First-principles data

Task: estimate the r2SCAN molecular dynamics result for the recoil ejection of NH from the surface of β-Si3N4(0001) slab carrying 6.0 NH2 and 6.0 NH per square nanometer (kick along the outward normal to the group NH as a whole, which has 2 N-Si bonds to the surface and whose N lies 2.35 Å below the highest atom, 1.50 nm² cell at 0 K, one trajectory after a recoil of 11.26 eV).
Answer: net spin moment inside the atomic spheres of the NH at 71.56 fs 1.11 Bohr magnetons, net spin moment inside the atomic spheres of the NH at 98.56 fs 1.25 Bohr magnetons and net spin moment inside the atomic spheres of the NH at 124.04 fs 1.26 Bohr magnetons